Simulation summary

- Cm2TeI2 [R-3m]: r²SCAN+rVV10 states at the Fermi level per eV per atom of its element (Cm 6d) 0.57, states at the Fermi level per eV per atom of its element (Cm 5f) 0.28, states at the Fermi level per eV per atom of its element (Te 5s) 0.001, states at the Fermi level per eV per atom of its element (Te 5p) 0.021, states at the Fermi level per eV per atom of its element (I 5p) 0.029
- Yb4Ni2C5 [Pmm2]: r2SCAN states at the Fermi level per eV per atom of its element (Yb 5d) 0.22, states at the Fermi level per eV per atom of its element (Yb 4f) 3.66, states at the Fermi level per eV per atom of its element (Ni 3d) 0.26, states at the Fermi level per eV per atom of its element (C 2p) 0.20
- MgNbB4 [P6/mmm]: r2SCAN states at the Fermi level per eV per atom of its element (Nb 4d) 0.91, states at the Fermi level per eV per atom of its element (B 2p) 0.19
- monoclinic Co2VSc2 [No. 15]: r2SCAN states at the Fermi level per eV per atom of its element (Sc 3d) 0.68, states at the Fermi level per eV per atom of its element (V 3d) 1.27, states at the Fermi level per eV per atom of its element (Co 3d) 0.47
- orthorhombic Tl2ZnMg3Y2Gd [No. 38]: r2SCAN states at the Fermi level per eV per atom of its element (Gd 5d) 0.58, states at the Fermi level per eV per atom of its element (Gd 4f) 0.036, states at the Fermi level per eV per atom of its element (Y 4d) 0.58, states at the Fermi level per eV per atom of its element (Zn 3d) 0.003, states at the Fermi level per eV per atom of its element (Tl 6s) 0.004, states at the Fermi level per eV per atom of its element (Tl 6p) 0.44
- rhombohedral W2Ta5 [No. 166]: r2SCAN states at the Fermi level per eV per atom of its element (Ta 5d) 0.86, states at the Fermi level per eV per atom of its element (W 5d) 0.62
- orthorhombic BiGaLa2 [No. 63]: r²SCAN+rVV10 states at the Fermi level per eV per atom of its element (La 5d) 0.53, states at the Fermi level per eV per atom of its element (La 4f) 0.049, states at the Fermi level per eV per atom of its element (Ga 4s) 0.005, states at the Fermi level per eV per atom of its element (Ga 4p) 0.39, states at the Fermi level per eV per atom of its element (Bi 6s) 0.002, states at the Fermi level per eV per atom of its element (Bi 6p) 0.086
- orthorhombic Mo6W3NbTa2 [No. 71]: r2SCAN states at the Fermi level per eV per atom of its element (Ta 5d) 0.24, states at the Fermi level per eV per atom of its element (Nb 4d) 0.25, states at the Fermi level per eV per atom of its element (W 5d) 0.33, states at the Fermi level per eV per atom of its element (Mo 4d) 0.48
- monoclinic Pt2Ba2Ge [No. 15]: r2SCAN states at the Fermi level per eV per atom of its element (Ba 5d) 0.38, states at the Fermi level per eV per atom of its element (Pt 5d) 0.23, states at the Fermi level per eV per atom of its element (Ge 4s) 0.035, states at the Fermi level per eV per atom of its element (Ge 4p) 0.61
- tetragonal CoTi4Sb2 [No. 140]: r2SCAN states at the Fermi level per eV per atom of its element (Ti 3d) 0.61, states at the Fermi level per eV per atom of its element (Co 3d) 0.43, states at the Fermi level per eV per atom of its element (Sb 5s) 0.004, states at the Fermi level per eV per atom of its element (Sb 5p) 0.066
- Ti2NbGa2 [P4/mbm]: r2SCAN states at the Fermi level per eV per atom of its element (Ti 3d) 1.30, states at the Fermi level per eV per atom of its element (Nb 4d) 1.31, states at the Fermi level per eV per atom of its element (Ga 4s) 0.004, states at the Fermi level per eV per atom of its element (Ga 4p) 0.19
- orthorhombic RuV2 [No. 63]: r2SCAN states at the Fermi level per eV per atom of its element (V 3d) 0.64, states at the Fermi level per eV per atom of its element (Ru 4d) 0.27
- orthorhombic Pt5SrGe3 [No. 63]: r2SCAN states at the Fermi level per eV per atom of its element (Sr 4d) 0.24, states at the Fermi level per eV per atom of its element (Pt 5d) 0.29, states at the Fermi level per eV per atom of its element (Ge 4s) 0.056, states at the Fermi level per eV per atom of its element (Ge 4p) 0.33
- HfZr2Ni4Si4 [Immm]: r2SCAN states at the Fermi level per eV per atom of its element (Hf 5d) 0.19, states at the Fermi level per eV per atom of its element (Zr 4d) 0.29, states at the Fermi level per eV per atom of its element (Ni 3d) 0.31, states at the Fermi level per eV per atom of its element (Si 3p) 0.13
- Mn2MoAl [Fm-3m]: r2SCAN states at the Fermi level per eV per atom of its element (Mn 3d) 0.38, states at the Fermi level per eV per atom of its element (Mo 4d) 0.44, states at the Fermi level per eV per atom of its element (Al 3p) 0.17
- Sr2BiMgO6 [P21/c]: r2SCAN states at the Fermi level per eV per atom of its element (Sr 4d) 0.058, states at the Fermi level per eV per atom of its element (Bi 6s) 0.005, states at the Fermi level per eV per atom of its element (Bi 6p) 0.009, states at the Fermi level per eV per atom of its element (O 2p) 0.95
- Sc2MnGa5 [I4/mmm]: r2SCAN states at the Fermi level per eV per atom of its element (Sc 3d) 0.66, states at the Fermi level per eV per atom of its element (Mn 3d) 0.65, states at the Fermi level per eV per atom of its element (Ga 4s) 0.043, states at the Fermi level per eV per atom of its element (Ga 4p) 0.18
- SrPdZn2Si [Imm2]: r2SCAN states at the Fermi level per eV per atom of its element (Sr 4d) 0.59, states at the Fermi level per eV per atom of its element (Pd 4d) 0.26, states at the Fermi level per eV per atom of its element (Zn 3d) 0.012, states at the Fermi level per eV per atom of its element (Si 3p) 0.59
- orthorhombic BiSnIn4 [No. 59]: r2SCAN states at the Fermi level per eV per atom of its element (In 5s) 0.11, states at the Fermi level per eV per atom of its element (In 5p) 0.30, states at the Fermi level per eV per atom of its element (Sn 5s) 0.061, states at the Fermi level per eV per atom of its element (Sn 5p) 0.50, states at the Fermi level per eV per atom of its element (Bi 6s) 0.046, states at the Fermi level per eV per atom of its element (Bi 6p) 0.46
- tetragonal AgMg4Ba2Ge3 [No. 115]: r2SCAN states at the Fermi level per eV per atom of its element (Ba 5d) 0.23, states at the Fermi level per eV per atom of its element (Ag 4d) 0.017, states at the Fermi level per eV per atom of its element (Ge 4s) 0.012, states at the Fermi level per eV per atom of its element (Ge 4p) 0.34
- triclinic La2SiC [No. 1]: r2SCAN states at the Fermi level per eV per atom of its element (La 5d) 0.58, states at the Fermi level per eV per atom of its element (La 4f) 0.080, states at the Fermi level per eV per atom of its element (Si 3p) 0.27, states at the Fermi level per eV per atom of its element (C 2p) 0.33
- tetragonal Be12Cr [No. 139]: r2SCAN states at the Fermi level per eV per atom of its element (Cr 3d) 0.81
- cubic Ru3ScC [No. 221]: r2SCAN states at the Fermi level per eV per atom of its element (Sc 3d) 0.28, states at the Fermi level per eV per atom of its element (Ru 4d) 0.56, states at the Fermi level per eV per atom of its element (C 2p) 0.041
- rhombohedral Pt6RhNi2La3 [No. 166]: r2SCAN states at the Fermi level per eV per atom of its element (La 5d) 0.49, states at the Fermi level per eV per atom of its element (La 4f) 0.066, states at the Fermi level per eV per atom of its element (Ni 3d) 0.52, states at the Fermi level per eV per atom of its element (Rh 4d) 0.56, states at the Fermi level per eV per atom of its element (Pt 5d) 0.36
- orthorhombic ordered In0.5Ga1.5Sn [No. 65]: r2SCAN states at the Fermi level per eV per atom of its element (In 5s) 0.12, states at the Fermi level per eV per atom of its element (In 5p) 0.24, states at the Fermi level per eV per atom of its element (Ga 4s) 0.11, states at the Fermi level per eV per atom of its element (Ga 4p) 0.28, states at the Fermi level per eV per atom of its element (Sn 5s) 0.086, states at the Fermi level per eV per atom of its element (Sn 5p) 0.36
- tetragonal InHf3 [No. 139]: r2SCAN states at the Fermi level per eV per atom of its element (Hf 5d) 0.70, states at the Fermi level per eV per atom of its element (In 5s) 0.038, states at the Fermi level per eV per atom of its element (In 5p) 0.51
- SrBi2Sb [P4/mmm]: r²SCAN+rVV10 states at the Fermi level per eV per atom of its element (Sr 4d) 0.23, states at the Fermi level per eV per atom of its element (Bi 6s) 0.035, states at the Fermi level per eV per atom of its element (Bi 6p) 0.47, states at the Fermi level per eV per atom of its element (Sb 5s) 0.045, states at the Fermi level per eV per atom of its element (Sb 5p) 0.49
- tetragonal Al5PtLa [No. 123]: r2SCAN states at the Fermi level per eV per atom of its element (La 5d) 0.48, states at the Fermi level per eV per atom of its element (La 4f) 0.18, states at the Fermi level per eV per atom of its element (Pt 5d) 0.17, states at the Fermi level per eV per atom of its element (Al 3p) 0.27
- orthorhombic CuFeMg4La2 [No. 38]: r2SCAN states at the Fermi level per eV per atom of its element (La 5d) 0.91, states at the Fermi level per eV per atom of its element (La 4f) 0.11, states at the Fermi level per eV per atom of its element (Fe 3d) 0.96, states at the Fermi level per eV per atom of its element (Cu 3d) 0.050
- triclinic Cu2Ag3Se4 [No. 2]: r2SCAN states at the Fermi level per eV per atom of its element (Ag 4d) 0.18, states at the Fermi level per eV per atom of its element (Cu 3d) 0.54, states at the Fermi level per eV per atom of its element (Se 4p) 0.85
- monoclinic Ga2PdNi [No. 4]: r2SCAN states at the Fermi level per eV per atom of its element (Ni 3d) 0.45, states at the Fermi level per eV per atom of its element (Pd 4d) 0.15, states at the Fermi level per eV per atom of its element (Ga 4s) 0.055, states at the Fermi level per eV per atom of its element (Ga 4p) 0.21
- Y8Ge5As [I-4]: r2SCAN states at the Fermi level per eV per atom of its element (Y 4d) 1.15, states at the Fermi level per eV per atom of its element (Ge 4s) 0.009, states at the Fermi level per eV per atom of its element (Ge 4p) 0.081, states at the Fermi level per eV per atom of its element (As 4s) 0.009, states at the Fermi level per eV per atom of its element (As 4p) 0.060